DFT results

1. amorphous HfO2 surface with an OH density of 6.7 nm⁻², reaction O-H* + HfCp2Cl2 → O-Hf(C5H5)Cl2* + CpH (HfCp2Cl2 = dichlorobis(cyclopentadienyl)hafnium) at a full inhibitor layer of butanethiol (bound by BuSH + OH* → C4H9S* + H2O; 3.3 per nm²), less one molecule per cell,, 1.19 nm² cell, gas at 10 Pa: transition-state theory on rev-vdW-DF2//r2SCAN+rVV10 (remark: not checked against measurements; from a constrained structure, not a true saddle; one patch of a glass that a learned potential made; with estimated vibrations) log10 of the net turnover frequency in s⁻¹ at 150 °C, neglecting competing reactions -8.7, log10 of the net turnover frequency in s⁻¹ at 250 °C, neglecting competing reactions -7.5, log10 of the net turnover frequency in s⁻¹ at 350 °C, neglecting competing reactions -6.6
2. solution-phase reaction Si(OH)3(NHBH2) + H3PO4 → BH2(NH2) + Si(OH)3(OP(O)(OH)2) with water as the solvent, undissociated molecules at 1 mol/L in pure water, no explicit solvent: PBE0-D3(BJ)/SMD//B3LYP-D4 (remark: checked against only a few measurements) free energy of reaction ΔGr (T = 25 °C) -48.7 kJ/mol
3. bare Mo(110), reaction MoCl5 → MoCl5* (between the inhibitors) at a full inhibitor layer of butylamine (bound by BuNH2 → C4H10N* + ½ H2; 5.9 per nm²), 1.54 nm² cell: rev-vdW-DF2//r2SCAN+rVV10 (remark: not checked against measurements; the inhibitors move aside, over an unknown barrier) energy change of reaction from isolated reactants to adsorbed products -2.98 eV
4. melt-quenched amorphous InGaZnO4 (quench rate 270 K/ps), O atom (bonded to 1 In and 2 Ga at 1.83 to 2.30 Å), defect-free, quenched sample 2: LAK on r2SCAN geometries (remark: such values missed their lab check; a learned potential made the glass) ¹⁷O quadrupole coupling C_Q (eQV_zz/h) 5.52 MHz
5. lone Pt atom on a substrate-free h-BN monolayer having a divacancy: HSE06+rVV10 on r2SCAN+rVV10 geometries (remark: the same calculation in r2SCAN+rVV10 missed its lab check) maximum binding energy over all sites, relative to the free atom (positive = bound) 8.25 eV, saddle-point energy for passing through, measured from the free-atom limit -7.95 eV, energy of the most strongly bound site measured from the adatom state on the pristine sheet -6.69 eV, ETS for penetration vs. adatom on the pristine sheet -6.40 eV
6. amorphous oxide with a metal composition of In:Ga:Zn = 3:1:2, O atom (bonded to 1 In, 1 Ga and 2 Zn; to 2 In and 2 Zn without the defect; 3.64 Å from the defect) at an O vacancy holding two H (charge 0; as two H on metals; the missing O was bonded to 2 In and 1 Ga; nearest metals In at 1.8 Å, Ga at 2.1 Å, In at 2.4 Å, Ga at 3.1 Å and Zn at 3.4 Å): LAK on r2SCAN geometries (remark: such values missed their lab check; a learned potential made the glass; includes a lasting rearrangement of the glass) ¹⁷O quadrupole coupling C_Q (eQV_zz/h) 2.78 MHz
7. CH3NC(CH3)(O)NCH2 adsorbed on the Co (0001) facet: rev-vdW-DF2 minimum bond length from adsorbed-species carbon to surface cobalt 2.08 Å, minimum bond length from adsorbed-species hydrogen to surface cobalt 1.83 Å, minimum bond length from adsorbed-species nitrogen to surface cobalt 1.96 Å, minimum bond length from adsorbed-species oxygen to surface cobalt 1.89 Å, C–H bond distance in the adsorbate 1.14 Å, longest C–N bond in the adsorbed species 1.55 Å
8. gas-phase ion-pair formation e⁻ + RuCpH(CO)2 → RuH(CO)2⁺ + Cp⁻ + e⁻: ωB97M-V//ωB97X-D3(BJ) (remark: not checked against measurements) thermochemical threshold at 0 K 10.08 eV
9. LuAgSn (P-62m), r2SCAN structure: r2SCAN + spin-orbit coupling + Boltzmann transport with a constant mean free path (remark: not checked against measurements) orbital contribution to the transverse MR ratio (3-axis avg., B·λ = 100 T·nm) 1.5 %, orbital contribution to the transverse MR ratio (3-axis avg., B·λ = 1000 T·nm) 75 %, ordinary (orbital) longitudinal magnetoresistance averaged over three axes at a field–mean-free-path product of 100 T nm 0.43 %, ordinary (orbital) longitudinal magnetoresistance averaged over three axes at a field–mean-free-path product of 1000 T nm 12 %
10. surface reaction N(CH3)3_ads → CH3N(CH2)CH3_ads + H_ads on single-crystal Cu(111): rev-vdW-DF2 transition-state C–H bond length for the bond being broken 2.06 Å, modulus of the imaginary harmonic frequency of the transition structure on a rigid slab 49 cm⁻¹, net charge on the adsorbate at the saddle point (Bader partitioning) 0.19 e, ZPE correction to the forward barrier -0.19 eV
11. gas-phase ion-pair formation e⁻ + TiCp(NH2)2 → Ti(NH2)2⁺ + Cp⁻ + e⁻: PBE0-D3(BJ)//ωB97X-D3(BJ) (remark: not checked against measurements) thermochemical threshold at 0 K 8.75 eV
12. CaZn2Si2 (I4/mmm), r2SCAN structure: LAK + Boltzmann transport with a constant mean free path (remark: the same calculation in r2SCAN missed its lab check; a component's sign depends on the scattering that is assumed) 295 K ordinary Hall coeff. (low field, B along a, − for electrons, + for holes) 6.41 ×10⁻¹⁰ m³/C, initial slope dρ_H/dB of the ordinary Hall resistivity at 295 K for B ∥ c (negative if electron-like) -2.51 ×10⁻¹⁰ m³/C, directionally averaged low-field Hall coefficient R0 at T = 295 K 3.43 ×10⁻¹⁰ m³/C
13. aqueous-phase [Co(C2H3O2)(OH)(H2O)4], octahedral, quartet, ligand bound by 1 carboxyl O; ligand, in any protonation state: acetate: ωB97M-V/SMD//B3LYP-D4 with no outer waters Co–ligand Wiberg bond order (carboxyl O donor) 0.18, Wiberg index W_Co–OH 0.33, lowest Co–OH2 Wiberg bond index 0.12, WBI_max(Co–OH₂) 0.14
14. pristine (110) facet of Ta, ordered monolayer of the phosphonic acid C6H7O3P (R-PO(OH)2 → RPO3H* + ½ H2, R = phenyl), 4.35 molecules per nm², 2 per cell: BEEF-vdW on rev-vdW-DF2 geometries (remark: this kind of calculation missed its lab check; such changes were mostly too negative) ΔWF upon coating -2.70 eV
15. the reaction CH3C(O)NCH* → CH3C(O)NC* + H* on Ir(111): rev-vdW-DF2 (remark: this method missed its lab check; no saddle, as the path falls straight to the products) forward barrier on the proposed reaction coordinate, measured from the adsorbed reactant 0.56 eV
16. gas-phase dissociation GaCl2(dmp)⁺ → GaCl2 + dmp⁺ (rearranged), dmp: 3-dimethylaminopropyl: ωB97M-V//ωB97X-D3(BJ) (remark: not checked against measurements) dissociation energy at 0 K 0.57 eV
17. BaTiO3 perovskite, (001) film at -2% biaxial strain, space group P4mm, pseudocubic axes a ≤ b: LDA (remark: not checked against measurements) lattice parameter a 3.869 Å, length of lattice vector b 3.869 Å, lattice parameter c 4.057 Å, formula unit volume Vfu 60.73 Å3, average cation–anion–cation bond angle between linked octahedra 174.0 deg
18. one extra Zn atom in porous carbon-doped silicon oxide (SiCOH) with two methyl groups for each three Si, charge +1, mean over cells' lowest sites: r2SCAN (remark: this method missed its lab check; the glass is a bond-switching model) minimum interatomic distance to Zn 2.19 Å
19. zinc substituting for aluminum near the interface of amorphous Al2O3 on amorphous InGaZn4O7, 0.9 Å into the amorphous Al2O3 from interface 1, at a site bonded to 4 O: HSE06 (remark: one site in one model; shallow levels aren't counted) stable charge state q at EF = EV (amorphous InGaZn4O7) 0.00 e, equilibrium charge state at EF = EC in a-InGaZn4O7 -1 e
20. wurtzite AlN (P63mc), interstitial Al, charge +2, spin 1/2, about C3v symmetry, nucleus: N with 4 Al at 1.88 to 1.90 Å, 2.71 Å from the atom with the most spin, mean of 3 alike: DD-PBE0 on HSE06 geometries (remark: this charge is never the stable one; the sign means little, as η is near 1) e²Qq/h (¹⁴N) 0.21 MHz
21. EtOH adsorbed on bare C54-TiSi2(001), coverage 0.64 per nm², intact: r2SCAN+rVV10 (remark: the thin slab distorts; the surface is metastable, as it has a lower form) Bader net charge on the adsorbed molecule or its fragments -0.01 e, change in work function on adsorption (ΔΦ) -0.60 eV
22. AlCl3 on clean α-Al2O3(1-102), coverage 0.82 per nm², intact: r2SCAN+rVV10 Bader net charge on the adsorbed molecule or its fragments 0.01 e, vacuum-level change caused by the adsorbate 0.64 eV
23. N2H4* → 2 NH2* on CH2CHCH2-precovered Rh(111) (2.0 CH2CHCH2/nm²), 1.01 nm² cell: optB88-vdW//rev-vdW-DF2 (remark: the same calculation in rev-vdW-DF2 missed its lab check on clean surfaces' barriers) intrinsic activation energy of the surface step, from the adsorbed reactant 0.31 eV, reverse reaction barrier with respect to separately adsorbed products 1.76 eV, transition-state destabilization relative to the clean surface, both energies referenced to the gas (positive = less stable) 0.28 eV
24. amorphous-phase Hf2Si2O5N2, reaction Hf-N + H2O → Hf-OH + H-N of one molecule with one Hf-N bond, at one 2.08 Å bond picked as typical, with the attacked Hf bonded to 5 O and 2 N, and the leaving N to 1 Si and 2 Hf at angles of 106° and 122° to the bond: PBE0-D3(BJ) on r2SCAN+rVV10 geometries (remark: barely checked against measurements; a learned potential made the glass; other bonds change too; probably about 0.2 eV too low, to judge by coupled cluster on molecules; the search is unsure in glasses with a metal; the attacked bond doesn't fully break) transition-state energy relative to the gas-phase molecule and pristine glass 0.90 eV
25. BN (F-43m), interstitial H, charge -1: r2SCAN d(H–B) to the closest B atom 1.18 Å, H–B stretching force constant for the nearest B atom 12.9 eV/Å², H–B distance (2nd to 4th nearest B atoms) 1.57 Å, radial force constant kr between H and each of the 2nd to 4th closest neighbouring B atoms -0.9 eV/Å², distance between H and its 3 nearest N neighbours 1.87 Å, force constant k of the H–N stretch (3 nearest N atoms) 7.6 eV/Å²
26. gas-phase reaction Si(CH3)2(N(CH3)2)2 + SiH3NHSiH3 → Si(CH3)2(N(CH3)2)(N(SiH3)2) + HN(CH3)2, second reactant: a molecular model of an imide bridge; surface modeled: silicon nitride: transition-state theory with Eckart tunneling on ωB97M-V//ωB97X-D3(BJ) (remark: not checked against measurements) log10 k_HPL at 100 °C (k in cm³/molecule/s) -32.2, log10 k_HPL at 200 °C (k in cm³/molecule/s) -29.0, log10 k_HPL at 300 °C (k in cm³/molecule/s) -26.9, log10 k_HPL at 400 °C (k in cm³/molecule/s) -25.3
27. aluminum adatom on the lanthanum-terminated (331) face of C15-type Al2La, ideal cut, lowest-energy termination: r2SCAN (remark: this method missed its lab check on pure metals' adatoms; uses lower magnetic states in which it wasn't relaxed; this ideal face wouldn't be stable in equilibrium) Em∥, migration barrier in the [-110] direction 0.73 eV, Em along [-110] (from the lowest metastable state on the path) 0.49 eV
28. antipolar orthorhombic Pbca HfO2 with a lead cation fraction of 3.12% and a compensating oxygen-vacancy concentration of 1.56% of O sites, stress-free, one quasi-random Hf31PbO63 cell: HSE06 on r2SCAN+rVV10 geometries (remark: not checked against measurements) calculated bandgap energy (counting any defect levels) 4.29 eV
29. Yb-doped monoclinic Hf0.5Zr0.5O2 (P21/c) with Yb on 6.25% of cation sites and charge-compensating vacancies on 1.56% of O sites, stress-free, one quasi-random Hf15Zr15Yb2O63 cell: LDA direction-averaged clamped-strain static permittivity 18.1, smallest eigenvalue of the static εr tensor at zero strain change 15.1, intermediate principal low-frequency dielectric constant at constant strain, ionic plus electronic 18.9, largest principal static dielectric constant at fixed strain 20.3
30. wurtzite GaN, H_i–V_N pair, net spin 1 μB at charge +1 and 0 μB at charge 0: HSE06 (remark: one charge is never the lowest (negative U); such energies were too low in their lab check) photon energy of vertical emission on electron capture at charge +1, if radiative 0.07 eV, optical ionization energy (vertical) for electron detrapping from charge 0 2.20 eV, Eem^vert (h⁺ capture, initial q = 0) 1.01 eV, vertical valence-band-to-defect transition energy, initial charge +1 3.15 eV
31. NH2/NH-terminated amorphous Si3N4 (4.3 NH2/nm², 4.3 NH/nm²), reaction N-H* + BuCHCH2 → N-(BuCHCH2·H)* (BuCHCH2 = 1-hexene), 1.16 nm² cell, gas at 10 Pa: transition-state theory on HSE06-D3(BJ)//r2SCAN+rVV10 (remark: r2SCAN+rVV10 missed its lab check on sticking probabilities; its edge-sharing tetrahedra may be unusually reactive; one patch of a glass that a learned potential made; the slab has a lower form) log10 of the net turnover frequency in s⁻¹ at 150 °C, neglecting competing reactions -19.7, log10 of the net turnover frequency in s⁻¹ at 250 °C, neglecting competing reactions -16.3, log10 of the net turnover frequency in s⁻¹ at 350 °C, neglecting competing reactions -14.0, log10 of the net turnover frequency in s⁻¹ at 450 °C, neglecting competing reactions -12.4
32. the second transition state in the aqueous cleavage of the In-O bond of In(OH)2(H2O)-OIn(OH)2(H2O) (a cluster model of In2O3) by Cl⁻, 3 further explicit waters, etchant at 1 mol/L, a path on which the metal first binds the new group; at this point: In-O breaks: ωB97M-V/SMD//B3LYP-D4 In-O WBO (bond to leaving group) 0.09, IAO-derived charge of the indium center 1.44 e, IAO-derived partial atomic charge on the O being displaced -0.90 e